Relaxed structures from a DFT study of interstitial Si at the C core of the basal 90° Shockley partial in SiC (P63mc)

They can include metastable forms and reference structures, such as a clean host or a free molecule. Learned potentials proposed many of the starting structures, and made any amorphous part.

The defect in the dipole's cell (C448Si449, charge +1, net moment 1 μB), relaxed in r2SCAN:
897
Lattice="19.5304 -20.1947 -1.4829 17.7455 20.1947 1.5496 0 0 12.3107" pbc="T T T"
C 7.017 -2.963 -0.087
Si 5.327 -2.254 -0.076
C 19.084 -17.972 -0.022
Si 20.877 -17.345 -0.018
C 20.974 -15.453 0.005
C 15.683 -15.424 -0.008
Si 17.455 -14.801 0.001
Si 22.765 -14.824 0.012
C 17.497 -12.908 0.019
C 22.81 -12.923 0.033
Si 15.734 -12.276 0.016
Si 21.037 -12.286 0.029
C 10.43 -10.408 0.02
C 15.738 -10.397 0.03
C 21.052 -10.393 0.043
Si 13.965 -9.78 0.027
Si 19.273 -9.761 0.041
C 8.65 -7.942 0.003
C 13.948 -7.903 0.039
Si 10.427 -7.358 0.027
Si 15.705 -7.264 0.049
C 10.426 -5.508 0.042
C 31.804 -5.322 0.031
Si 6.937 -4.848 -0.035
Si 28.177 -4.579 0.038
C 33.719 -2.815 0.001
C 28.166 -2.605 0.003
Si 31.952 -2.152 -0.017
Si 26.388 -12.318 0.053
C 26.399 -10.403 0.056
Si 24.619 -9.751 0.054
C 19.255 -7.866 0.055
C 24.617 -7.835 0.066
C 29.97 -7.831 0.054
Si 21.027 -7.233 0.063
Si 26.399 -7.181 0.068
C 15.662 -5.381 0.065
C 20.976 -5.342 0.081
C 26.384 -5.26 0.081
Si 12.165 -4.837 0.061
Si 17.411 -4.733 0.075
Si 22.745 -4.695 0.091
C 12.136 -2.959 0.095
C 17.311 -2.841 0.093
C 22.632 -2.801 0.12
Si 10.384 -2.442 0.107
Si 15.528 -2.226 0.089
Si 20.809 -2.188 0.109
Si 26.227 -2.076 0.131
C 15.343 -0.338 0.096
C 20.594 -0.304 0.127
Si 13.556 0.278 0.104
Si 18.795 0.322 0.11
Si 24.053 0.371 0.191
C 25.844 -0.22 0.299
C 10.05 -0.611 0.364
C 8.546 -0.578 1.03
C 29.61 -0.196 1.305
Si 7.927 -2.41 1.421
C 2.851 -0.321 1.417
Si 4.65 0.299 1.377
Si 31.396 0.386 1.43
Si 6.764 2.753 1.443
Si 18.228 -17.334 1.52
C 23.646 -15.47 1.549
C 18.321 -15.443 1.538
Si 14.828 -14.775 1.533
Si 20.101 -14.812 1.546
Si 7.769 -7.341 1.536
C 7.785 -5.479 1.519
C 4.406 -2.877 1.457
C 30.989 -2.762 1.534
Si 2.675 -2.219 1.46
Si 34.648 -2.188 1.533
Si 29.201 -2.052 1.503
C 34.852 -0.294 1.496
Si 36.647 0.331 1.51
C 4.916 2.178 1.463
C 31.577 2.275 1.503
Si 33.348 2.883 1.52
Si 28.163 3.024 1.527
C 6.819 4.656 1.515
C 28.177 4.873 1.541
Si 29.946 5.454 1.541
Si 10.429 10.434 1.545
C 15.795 12.307 1.533
C 21.099 12.288 1.538
Si 17.578 12.928 1.532
Si 22.871 12.891 1.538
Si 12.237 12.97 1.531
C 17.632 14.821 1.513
C 22.908 14.772 1.519
Si 19.419 15.447 1.509
Si 14.087 15.481 1.509
C 19.529 17.344 1.481
Si 17.783 17.992 1.48
C 25.485 -12.95 1.584
C 14.855 -12.893 1.552
C 20.148 -12.915 1.564
Si 13.09 -12.269 1.551
Si 18.38 -12.283 1.561
Si 23.708 -12.295 1.576
C 13.089 -10.402 1.564
C 18.389 -10.396 1.576
C 23.725 -10.393 1.589
Si 11.315 -9.802 1.562
Si 16.615 -9.767 1.573
Si 21.942 -9.756 1.586
Si 27.291 -9.751 1.598
C 11.307 -7.938 1.57
C 16.594 -7.878 1.588
C 21.931 -7.854 1.6
C 27.295 -7.824 1.603
Si 13.065 -7.305 1.581
Si 18.359 -7.246 1.596
Si 23.709 -7.212 1.607
Si 29.077 -7.175 1.591
C 13.041 -5.434 1.599
C 18.307 -5.359 1.614
C 23.67 -5.314 1.625
C 29.089 -5.241 1.579
Si 9.56 -4.924 1.583
Si 14.78 -4.764 1.609
Si 20.066 -4.716 1.623
Si 30.917 -4.663 1.567
Si 25.448 -4.648 1.63
C 9.595 -3.096 1.625
C 14.709 -2.874 1.631
C 19.953 -2.824 1.645
Si 12.947 -2.284 1.629
Si 18.151 -2.205 1.639
C 12.805 -0.391 1.648
C 10.566 2.073 1.606
C 15.956 2.199 1.629
C 21.256 2.231 1.638
C 26.429 2.393 1.637
Si 12.356 2.785 1.616
Si 17.719 2.838 1.626
Si 22.993 2.88 1.641
C 12.255 4.676 1.591
C 17.624 4.727 1.603
C 22.925 4.765 1.607
Si 8.627 5.278 1.555
Si 14.039 5.336 1.593
Si 19.388 5.367 1.602
Si 24.667 5.437 1.594
C 8.635 7.208 1.556
C 13.997 7.239 1.574
C 19.344 7.26 1.581
C 24.646 7.308 1.576
C 29.953 7.324 1.559
Si 12.208 7.861 1.565
Si 17.563 7.88 1.576
Si 22.872 7.899 1.578
Si 28.18 7.927 1.561
C 12.206 9.772 1.551
C 17.551 9.771 1.557
C 22.858 9.773 1.563
Si 15.776 10.405 1.551
Si 21.09 10.4 1.557
Si 26.399 10.387 1.563
C 25.356 -2.748 1.667
Si 23.496 -2.157 1.664
C 17.952 -0.319 1.652
C 23.228 -0.279 1.716
Si 11.059 0.187 1.679
Si 16.151 0.306 1.652
Si 21.432 0.339 1.673
Si 26.623 0.547 1.881
Si 8.731 -0.082 2.824
Si 28.825 0.551 2.809
Si 6.927 -4.83 3.035
C 6.988 -2.932 2.971
Si 5.263 -2.276 2.999
C 5.257 -0.384 2.961
C 32.22 -0.265 2.982
Si 2.004 0.316 2.977
Si 34.014 0.348 3.031
C 7.664 2.096 3.013
C 2.212 2.205 3.002
C 29.004 2.397 3.044
Si 4.014 2.837 3
Si 30.761 2.946 3.049
Si 5.919 5.333 3.047
Si 22.054 15.42 3.045
Si 16.764 15.461 3.048
C 16.874 17.359 3.025
C 19.084 -17.974 3.059
Si 20.877 -17.347 3.066
C 20.975 -15.454 3.083
C 15.683 -15.424 3.07
Si 17.456 -14.802 3.079
Si 22.764 -14.824 3.093
C 17.497 -12.909 3.096
C 22.811 -12.922 3.111
Si 15.734 -12.276 3.094
Si 21.037 -12.286 3.107
Si 26.386 -12.317 3.13
C 10.429 -10.407 3.098
C 15.738 -10.397 3.109
C 21.052 -10.393 3.121
C 26.399 -10.402 3.134
Si 13.966 -9.779 3.107
Si 19.273 -9.761 3.119
Si 24.618 -9.75 3.131
C 8.651 -7.936 3.081
C 13.948 -7.901 3.121
C 19.255 -7.866 3.133
C 24.617 -7.835 3.143
C 29.97 -7.831 3.131
Si 10.426 -7.346 3.11
Si 15.705 -7.263 3.13
Si 21.026 -7.233 3.141
Si 26.399 -7.181 3.145
C 10.425 -5.491 3.128
C 31.805 -5.322 3.108
Si 12.168 -4.829 3.139
Si 28.177 -4.579 3.115
C 33.72 -2.815 3.078
C 28.166 -2.605 3.08
Si 31.954 -2.152 3.06
C 34.192 2.238 3.057
Si 9.619 2.698 3.127
C 9.529 4.61 3.11
C 14.946 4.708 3.138
C 20.283 4.74 3.146
C 25.547 4.837 3.134
C 30.808 4.819 3.075
Si 11.335 5.294 3.124
Si 16.721 5.354 3.138
Si 22.036 5.386 3.142
Si 27.301 5.472 3.091
C 11.311 7.212 3.106
C 16.675 7.251 3.117
C 21.999 7.273 3.12
C 27.296 7.333 3.098
Si 9.531 7.861 3.094
Si 14.889 7.872 3.111
Si 20.223 7.886 3.117
Si 25.522 7.92 3.111
C 9.536 9.781 3.084
C 14.882 9.77 3.093
C 20.208 9.771 3.099
C 25.513 9.783 3.104
Si 13.104 10.413 3.087
Si 18.437 10.403 3.093
Si 23.739 10.393 3.099
C 13.122 12.324 3.072
C 18.453 12.299 3.074
C 23.741 12.27 3.082
Si 14.914 12.941 3.069
Si 20.229 12.917 3.073
C 14.965 14.837 3.051
C 20.277 14.806 3.052
C 15.66 -5.38 3.15
C 20.976 -5.342 3.16
C 26.384 -5.26 3.158
Si 17.409 -4.732 3.157
Si 22.745 -4.695 3.169
C 12.145 -2.949 3.166
C 17.305 -2.839 3.179
C 22.631 -2.801 3.198
Si 10.403 -2.41 3.156
Si 15.519 -2.226 3.182
Si 20.809 -2.188 3.189
Si 26.228 -2.076 3.209
C 10.384 -0.52 3.22
C 15.312 -0.339 3.208
C 20.593 -0.304 3.207
Si 13.506 0.27 3.237
Si 18.793 0.322 3.193
C 13.266 2.163 3.175
C 18.617 2.215 3.171
C 23.87 2.262 3.186
Si 15.044 2.817 3.166
Si 20.368 2.853 3.172
Si 25.571 2.975 3.173
Si 24.053 0.371 3.269
C 25.844 -0.22 3.377
Si 6.667 0.54 3.517
C 7.844 -0.54 4.351
C 29.612 -0.196 4.383
Si 7.817 -2.379 4.54
Si 31.398 0.386 4.508
C 4.875 2.193 4.542
C 17.957 19.887 4.534
Si 18.228 -17.333 4.6
C 23.644 -15.464 4.634
C 18.321 -15.442 4.616
Si 14.828 -14.775 4.611
Si 20.101 -14.812 4.625
C 14.855 -12.892 4.629
C 20.148 -12.914 4.642
Si 13.09 -12.269 4.628
Si 18.38 -12.283 4.639
C 13.088 -10.402 4.642
Si 11.314 -9.8 4.639
C 11.306 -7.936 4.647
Si 7.769 -7.329 4.611
C 7.778 -5.459 4.591
Si 30.917 -4.663 4.644
C 4.396 -2.881 4.556
C 30.99 -2.762 4.612
Si 2.656 -2.234 4.559
Si 34.648 -2.189 4.613
Si 29.202 -2.052 4.58
C 2.771 -0.336 4.555
C 34.852 -0.295 4.577
Si 4.509 0.287 4.59
Si 36.645 0.33 4.597
C 31.578 2.275 4.58
Si 6.743 2.817 4.608
Si 33.349 2.882 4.597
Si 28.163 3.024 4.604
C 6.808 4.699 4.598
C 28.177 4.873 4.619
Si 8.628 5.285 4.644
Si 29.946 5.455 4.618
C 8.636 7.211 4.632
C 29.953 7.325 4.636
Si 12.206 7.86 4.645
Si 28.18 7.928 4.639
C 12.205 9.772 4.628
C 17.55 9.77 4.635
C 22.858 9.775 4.64
Si 10.428 10.433 4.623
Si 15.775 10.405 4.629
Si 21.089 10.401 4.635
Si 26.399 10.391 4.642
C 15.794 12.306 4.611
C 21.098 12.289 4.616
Si 17.577 12.928 4.609
Si 22.87 12.895 4.616
Si 12.237 12.97 4.608
C 17.631 14.821 4.591
C 22.902 14.779 4.595
Si 19.417 15.446 4.587
Si 14.088 15.481 4.586
C 19.526 17.344 4.561
Si 17.779 17.99 4.56
C 25.483 -12.939 4.666
Si 23.706 -12.291 4.656
C 18.389 -10.395 4.654
C 23.724 -10.39 4.666
Si 16.615 -9.766 4.652
Si 21.941 -9.755 4.664
Si 27.29 -9.75 4.676
C 16.595 -7.877 4.667
C 21.931 -7.853 4.678
C 27.295 -7.824 4.681
Si 13.062 -7.298 4.661
Si 18.359 -7.245 4.675
Si 23.709 -7.212 4.684
Si 29.077 -7.175 4.669
C 13.032 -5.424 4.682
C 18.306 -5.358 4.694
C 23.67 -5.313 4.702
C 29.089 -5.241 4.656
Si 9.542 -4.868 4.651
Si 14.769 -4.756 4.691
Si 20.065 -4.716 4.702
Si 25.448 -4.648 4.708
C 9.545 -2.996 4.677
C 14.678 -2.863 4.717
C 19.951 -2.823 4.725
C 25.356 -2.748 4.744
Si 12.901 -2.265 4.729
Si 18.148 -2.204 4.721
Si 23.496 -2.157 4.742
C 17.948 -0.318 4.734
Si 16.143 0.307 4.743
C 10.515 2.08 4.709
C 15.954 2.2 4.711
C 21.257 2.231 4.716
C 26.429 2.393 4.714
Si 12.328 2.765 4.706
Si 17.717 2.838 4.706
Si 22.993 2.88 4.718
C 12.243 4.665 4.671
C 17.623 4.727 4.681
C 22.926 4.765 4.685
Si 14.031 5.33 4.672
Si 19.388 5.367 4.68
Si 24.667 5.437 4.672
C 13.994 7.235 4.651
C 19.343 7.26 4.658
C 24.645 7.308 4.654
Si 17.562 7.879 4.653
Si 22.872 7.901 4.656
C 12.633 -0.382 4.807
C 23.229 -0.279 4.793
Si 21.432 0.339 4.751
Si 10.759 0.187 4.88
Si 26.624 0.548 4.958
Si 7.293 0.245 5.941
Si 28.825 0.551 5.885
C 19.082 -17.971 6.141
C 15.683 -15.424 6.147
Si 6.919 -4.849 6.128
C 6.974 -2.979 6.086
Si 5.281 -2.261 6.095
Si 31.953 -2.152 6.139
C 5.462 -0.356 6.06
C 32.22 -0.265 6.061
Si 1.978 0.319 6.103
Si 34.013 0.348 6.112
C 7.648 2.125 6.102
C 2.208 2.209 6.092
C 34.192 2.238 6.136
C 29.004 2.397 6.121
Si 4.014 2.842 6.106
Si 30.761 2.946 6.126
Si 5.915 5.35 6.141
C 13.121 12.323 6.149
Si 14.913 12.94 6.147
C 14.965 14.837 6.129
C 20.273 14.805 6.133
Si 22.05 15.416 6.134
Si 16.763 15.46 6.127
C 16.874 17.359 6.106
Si 20.875 -17.342 6.152
C 20.973 -15.45 6.164
Si 17.455 -14.8 6.156
Si 22.763 -14.82 6.176
C 17.496 -12.908 6.174
C 22.81 -12.919 6.191
Si 15.734 -12.275 6.171
Si 21.036 -12.285 6.185
Si 26.387 -12.313 6.211
C 10.428 -10.407 6.174
C 15.737 -10.396 6.186
C 21.052 -10.392 6.199
C 26.399 -10.399 6.213
Si 13.965 -9.778 6.184
Si 19.273 -9.761 6.196
Si 24.618 -9.749 6.209
C 8.648 -7.935 6.155
C 13.947 -7.899 6.197
C 19.255 -7.866 6.211
C 24.617 -7.834 6.221
C 29.969 -7.831 6.209
Si 10.419 -7.338 6.177
Si 15.704 -7.261 6.207
Si 21.027 -7.232 6.219
Si 26.399 -7.181 6.223
C 10.407 -5.478 6.189
C 15.656 -5.377 6.227
C 20.977 -5.341 6.237
C 26.384 -5.26 6.236
C 31.805 -5.322 6.186
Si 12.144 -4.811 6.218
Si 17.405 -4.73 6.235
Si 22.745 -4.694 6.247
Si 28.177 -4.579 6.193
C 33.72 -2.815 6.157
C 28.167 -2.605 6.158
C 18.618 2.216 6.248
Si 9.537 2.683 6.219
Si 15.035 2.817 6.244
Si 20.368 2.854 6.249
C 9.525 4.616 6.192
C 14.943 4.708 6.216
C 20.283 4.74 6.223
C 25.547 4.838 6.212
C 30.808 4.819 6.153
Si 11.324 5.291 6.204
Si 16.718 5.353 6.215
Si 22.037 5.386 6.219
Si 27.301 5.472 6.168
C 11.311 7.212 6.184
C 16.674 7.251 6.195
C 21.999 7.273 6.197
C 27.295 7.334 6.176
Si 9.532 7.862 6.173
Si 14.888 7.87 6.189
Si 20.223 7.886 6.194
Si 25.521 7.921 6.188
C 9.536 9.782 6.162
C 14.881 9.769 6.17
C 20.208 9.77 6.176
C 25.512 9.784 6.181
Si 13.103 10.412 6.165
Si 18.437 10.402 6.171
Si 23.74 10.396 6.176
C 18.452 12.298 6.152
C 23.742 12.274 6.159
Si 20.227 12.916 6.151
C 12.082 -2.924 6.251
C 17.296 -2.837 6.256
C 22.632 -2.801 6.276
Si 10.313 -2.386 6.273
Si 15.504 -2.221 6.26
Si 20.809 -2.188 6.266
Si 26.228 -2.076 6.286
C 15.284 -0.335 6.286
C 20.594 -0.303 6.285
Si 13.459 0.273 6.325
Si 18.794 0.323 6.27
Si 24.055 0.371 6.346
C 13.258 2.166 6.256
C 23.871 2.262 6.263
Si 25.571 2.975 6.25
C 9.878 -0.556 6.529
C 25.846 -0.22 6.454
C 8.263 -0.547 7.264
C 29.61 -0.196 7.46
C 4.405 -2.882 7.638
Si 7.877 -2.384 7.596
Si 2.678 -2.22 7.638
C 2.862 -0.32 7.62
Si 4.669 0.299 7.609
Si 31.396 0.386 7.585
C 4.906 2.191 7.629
Si 6.751 2.788 7.643
Si 17.775 17.989 7.648
C 17.941 19.887 7.634
Si 18.225 -17.33 7.678
C 23.646 -15.468 7.712
C 18.319 -15.44 7.694
Si 14.827 -14.775 7.688
Si 20.099 -14.808 7.703
C 14.854 -12.892 7.707
C 20.147 -12.912 7.72
C 25.485 -12.945 7.745
Si 13.089 -12.268 7.705
Si 18.379 -12.282 7.717
Si 23.708 -12.293 7.734
C 13.087 -10.401 7.718
C 18.389 -10.395 7.731
C 23.725 -10.391 7.744
Si 11.313 -9.798 7.713
Si 16.615 -9.766 7.728
Si 21.942 -9.755 7.742
C 11.302 -7.932 7.717
C 16.594 -7.877 7.743
Si 7.766 -7.344 7.691
Si 13.058 -7.295 7.734
Si 29.077 -7.175 7.747
C 7.777 -5.486 7.673
C 29.089 -5.241 7.734
Si 9.541 -4.906 7.738
Si 30.917 -4.663 7.722
C 30.988 -2.762 7.69
Si 34.646 -2.189 7.694
Si 29.201 -2.053 7.658
C 34.847 -0.294 7.662
Si 36.639 0.332 7.687
C 31.577 2.275 7.658
Si 33.348 2.883 7.675
Si 28.163 3.024 7.681
C 6.808 4.686 7.673
C 12.241 4.667 7.749
C 28.177 4.873 7.696
Si 8.623 5.285 7.719
Si 14.028 5.329 7.749
Si 24.667 5.437 7.749
Si 29.946 5.455 7.696
C 8.635 7.214 7.711
C 13.994 7.236 7.73
C 19.343 7.26 7.736
C 24.645 7.308 7.731
C 29.953 7.325 7.714
Si 12.206 7.86 7.722
Si 17.562 7.879 7.731
Si 22.872 7.9 7.732
Si 28.179 7.928 7.716
C 12.205 9.772 7.706
C 17.55 9.77 7.712
C 22.858 9.774 7.716
Si 10.428 10.434 7.7
Si 15.775 10.404 7.706
Si 21.088 10.399 7.712
Si 26.398 10.392 7.717
C 15.794 12.306 7.689
C 21.096 12.285 7.693
Si 17.576 12.927 7.688
Si 22.867 12.888 7.695
Si 12.237 12.97 7.686
C 17.629 14.82 7.67
C 22.896 14.765 7.676
Si 19.415 15.443 7.671
Si 14.088 15.481 7.665
C 19.521 17.34 7.654
Si 27.291 -9.75 7.754
C 21.931 -7.853 7.755
C 27.295 -7.823 7.759
Si 18.358 -7.245 7.751
Si 23.709 -7.212 7.762
C 13.024 -5.42 7.753
C 18.306 -5.357 7.769
C 23.67 -5.313 7.78
Si 14.762 -4.753 7.765
Si 20.065 -4.716 7.779
Si 25.449 -4.648 7.785
C 9.553 -3.073 7.788
C 14.662 -2.86 7.79
C 19.95 -2.822 7.8
C 25.357 -2.748 7.821
Si 12.877 -2.262 7.802
Si 18.147 -2.202 7.795
Si 23.497 -2.157 7.819
C 17.945 -0.316 7.807
Si 16.136 0.308 7.811
Si 21.436 0.34 7.827
C 10.51 2.083 7.786
C 15.953 2.201 7.785
C 21.259 2.231 7.792
C 26.429 2.393 7.792
Si 12.314 2.766 7.782
Si 17.716 2.839 7.781
Si 22.994 2.88 7.795
C 17.623 4.727 7.758
C 22.926 4.765 7.762
Si 19.387 5.368 7.757
C 12.582 -0.38 7.876
C 23.231 -0.278 7.87
Si 10.698 0.185 7.988
Si 26.623 0.548 8.036
Si 7.474 0.213 8.934
Si 28.824 0.551 8.963
C 5.595 -0.357 9.082
C 32.216 -0.264 9.139
C 7.676 2.107 9.15
C 19.083 -17.969 9.215
Si 20.878 -17.34 9.221
C 15.682 -15.423 9.225
C 20.973 -15.448 9.24
Si 17.454 -14.799 9.234
Si 22.764 -14.823 9.249
Si 15.733 -12.275 9.249
C 8.649 -7.944 9.235
Si 6.931 -4.848 9.2
C 7.005 -2.971 9.153
C 33.717 -2.816 9.235
C 28.166 -2.605 9.236
Si 5.318 -2.255 9.155
Si 31.951 -2.152 9.217
Si 2.03 0.321 9.161
Si 34.007 0.349 9.19
C 2.219 2.214 9.169
C 34.189 2.239 9.214
C 29.004 2.397 9.199
Si 4.031 2.833 9.172
Si 30.76 2.946 9.204
C 30.808 4.819 9.23
Si 5.92 5.339 9.212
Si 27.301 5.472 9.246
C 9.536 9.783 9.24
C 14.881 9.769 9.248
Si 13.104 10.413 9.242
Si 18.437 10.402 9.248
C 13.121 12.324 9.227
C 18.452 12.298 9.23
C 23.739 12.266 9.237
Si 14.913 12.94 9.225
Si 20.228 12.915 9.23
C 14.964 14.836 9.207
C 20.276 14.803 9.212
Si 22.054 15.417 9.212
Si 16.763 15.46 9.207
C 16.872 17.358 9.189
C 17.496 -12.907 9.252
C 22.811 -12.921 9.268
Si 21.037 -12.285 9.263
Si 26.388 -12.316 9.288
C 10.43 -10.408 9.251
C 15.736 -10.396 9.263
C 21.052 -10.392 9.276
C 26.399 -10.401 9.29
Si 13.964 -9.779 9.26
Si 19.273 -9.761 9.274
Si 24.619 -9.75 9.287
C 13.946 -7.9 9.27
C 19.255 -7.866 9.288
C 24.617 -7.834 9.299
C 29.969 -7.831 9.287
Si 10.423 -7.352 9.258
Si 15.703 -7.261 9.282
Si 21.027 -7.233 9.296
Si 26.399 -7.181 9.301
C 10.416 -5.502 9.274
C 15.656 -5.377 9.299
C 20.977 -5.342 9.314
C 26.384 -5.26 9.314
C 31.804 -5.322 9.264
Si 12.148 -4.821 9.296
Si 17.405 -4.73 9.309
Si 22.745 -4.695 9.324
Si 28.177 -4.579 9.271
C 12.094 -2.935 9.334
C 17.296 -2.837 9.328
Si 15.504 -2.221 9.328
Si 20.811 -2.188 9.341
Si 18.8 0.324 9.34
C 13.26 2.167 9.326
C 18.621 2.216 9.322
C 23.87 2.262 9.341
Si 9.549 2.689 9.286
Si 15.037 2.818 9.318
Si 20.37 2.854 9.325
Si 25.571 2.975 9.328
C 9.529 4.621 9.271
C 14.944 4.709 9.293
C 20.284 4.741 9.3
C 25.547 4.837 9.289
Si 11.325 5.294 9.28
Si 16.719 5.354 9.292
Si 22.037 5.386 9.297
C 11.311 7.215 9.262
C 16.675 7.252 9.272
C 22 7.273 9.275
C 27.296 7.333 9.253
Si 9.531 7.862 9.25
Si 14.888 7.871 9.266
Si 20.223 7.886 9.272
Si 25.522 7.92 9.265
C 20.208 9.77 9.254
C 25.513 9.783 9.257
Si 23.738 10.391 9.254
C 22.633 -2.801 9.352
Si 10.329 -2.409 9.356
Si 26.228 -2.076 9.364
C 15.283 -0.335 9.35
C 20.598 -0.304 9.358
Si 13.455 0.274 9.381
Si 24.055 0.371 9.424
C 25.845 -0.22 9.532
C 9.911 -0.575 9.638
C 8.318 -0.552 10.347
C 29.608 -0.196 10.539
C 4.428 -2.871 10.706
Si 7.901 -2.386 10.668
Si 2.696 -2.217 10.706
Si 29.2 -2.052 10.736
C 2.916 -0.319 10.682
C 34.849 -0.293 10.732
Si 4.753 0.291 10.653
Si 31.394 0.386 10.664
C 4.929 2.182 10.699
C 31.576 2.275 10.736
Si 6.771 2.766 10.696
C 6.818 4.671 10.745
C 17.633 14.821 10.748
Si 19.42 15.447 10.747
Si 14.087 15.481 10.742
C 19.531 17.345 10.728
Si 17.785 17.992 10.723
C 17.971 19.889 10.706
Si 18.226 -17.331 10.753
C 23.649 -15.473 10.784
C 18.319 -15.44 10.771
Si 14.828 -14.775 10.766
Si 20.099 -14.81 10.78
C 25.487 -12.953 10.821
C 14.855 -12.893 10.785
C 20.147 -12.913 10.798
Si 13.09 -12.27 10.783
Si 18.379 -12.283 10.794
Si 23.709 -12.296 10.811
C 13.089 -10.403 10.796
C 18.389 -10.395 10.809
C 23.726 -10.393 10.822
Si 11.315 -9.804 10.792
Si 16.615 -9.766 10.805
Si 21.942 -9.756 10.819
Si 27.291 -9.751 10.831
C 11.306 -7.941 10.798
C 16.594 -7.878 10.819
C 21.931 -7.854 10.833
C 27.295 -7.824 10.837
Si 7.768 -7.346 10.769
Si 13.062 -7.303 10.81
Si 18.359 -7.246 10.828
Si 23.709 -7.212 10.84
Si 29.077 -7.175 10.825
C 7.781 -5.487 10.751
C 13.034 -5.431 10.827
C 18.307 -5.359 10.844
C 29.088 -5.241 10.812
Si 9.549 -4.921 10.816
Si 14.77 -4.759 10.841
Si 30.916 -4.663 10.8
C 30.987 -2.762 10.768
Si 34.647 -2.188 10.768
Si 36.644 0.334 10.75
Si 33.347 2.884 10.753
Si 28.163 3.024 10.759
C 12.246 4.669 10.825
C 17.625 4.728 10.835
C 22.926 4.765 10.84
C 28.177 4.873 10.774
Si 8.628 5.284 10.793
Si 14.032 5.332 10.826
Si 19.389 5.368 10.834
Si 24.667 5.437 10.827
Si 29.946 5.454 10.774
C 8.636 7.213 10.789
C 13.995 7.237 10.807
C 19.344 7.261 10.814
C 24.646 7.308 10.808
C 29.953 7.324 10.791
Si 12.207 7.862 10.799
Si 17.563 7.88 10.808
Si 22.872 7.899 10.811
Si 28.18 7.927 10.793
C 12.206 9.773 10.784
C 17.55 9.771 10.79
C 22.858 9.772 10.795
Si 10.429 10.434 10.778
Si 15.775 10.405 10.784
Si 21.089 10.398 10.79
Si 26.398 10.386 10.796
C 15.795 12.307 10.766
C 21.098 12.285 10.771
Si 17.578 12.928 10.765
Si 22.869 12.889 10.772
Si 12.237 12.97 10.764
C 22.904 14.767 10.753
C 23.67 -5.314 10.858
Si 20.066 -4.716 10.855
Si 25.448 -4.648 10.863
C 9.57 -3.09 10.871
C 14.681 -2.865 10.865
C 19.954 -2.824 10.875
C 25.356 -2.748 10.899
Si 12.903 -2.27 10.874
Si 18.153 -2.204 10.867
Si 23.496 -2.157 10.897
C 12.63 -0.383 10.945
C 17.96 -0.318 10.874
C 23.229 -0.279 10.948
Si 16.161 0.309 10.869
Si 21.433 0.339 10.905
C 10.528 2.076 10.859
C 15.961 2.202 10.857
C 21.257 2.231 10.87
C 26.429 2.393 10.87
Si 12.326 2.769 10.854
Si 17.72 2.84 10.856
Si 22.993 2.88 10.873
Si 10.764 0.172 11.054
Si 26.622 0.547 11.115
Si 7.527 0.218 12.032
Si 28.824 0.551 12.042
C 5.633 -0.359 12.186
C 32.218 -0.264 12.216
Si 2.018 0.321 12.204
C 7.697 2.102 12.23
C 2.22 2.213 12.235
Si 4.034 2.83 12.233
Si 34.01 0.349 12.264
C 34.19 2.239 12.29
C 29.003 2.397 12.277
Si 30.76 2.946 12.282
C 9.536 4.62 12.346
C 30.808 4.819 12.308
Si 5.924 5.327 12.283
Si 27.301 5.472 12.323
C 11.313 7.216 12.34
C 16.677 7.253 12.35
C 27.296 7.333 12.331
Si 9.532 7.861 12.327
Si 14.89 7.873 12.343
Si 20.224 7.886 12.35
Si 25.522 7.919 12.344
C 9.536 9.782 12.318
C 14.882 9.77 12.326
C 20.208 9.77 12.332
C 25.513 9.781 12.337
Si 13.104 10.413 12.32
Si 18.438 10.403 12.326
Si 23.739 10.39 12.332
C 13.122 12.324 12.305
C 18.454 12.299 12.307
C 23.74 12.265 12.315
Si 14.914 12.941 12.302
Si 20.231 12.918 12.306
C 14.964 14.836 12.284
C 20.283 14.808 12.288
Si 22.063 15.423 12.284
Si 16.763 15.46 12.282
C 16.871 17.358 12.261
C 13.282 2.169 12.395
C 18.618 2.215 12.401
C 23.87 2.262 12.419
Si 9.573 2.692 12.353
Si 15.051 2.824 12.392
Si 20.368 2.853 12.404
Si 25.571 2.975 12.406
C 14.95 4.713 12.37
C 20.283 4.74 12.378
C 25.547 4.837 12.367
Si 11.331 5.297 12.355
Si 16.723 5.356 12.369
Si 22.037 5.386 12.375
C 22 7.272 12.353
C 17.965 19.889 13.764
